{"formula": "I elimination from adsorbed SiH2I2 to adsorbed SiH2I on Si-terminated IrSi(011) (lattice axes b < a < c) carrying 8.9 Cl/nm²", "case": "slab cell with a surface area of 1.57 nm²", "xc": "r2SCAN+rVV10//rev-vdW-DF2", "remark": "not checked against measurements; it may split as it lands", "energy of reaction with all species adsorbed separately [eV]": -1.59}
{"formula": "the reaction CHCCHCCHO* + O* → CHCCHCCO* + OH* on Rh(100)", "xc": "r2SCAN+rVV10//rev-vdW-DF2", "remark": "not checked against measurements", "energy of reaction with all species adsorbed separately [eV]": 0.06}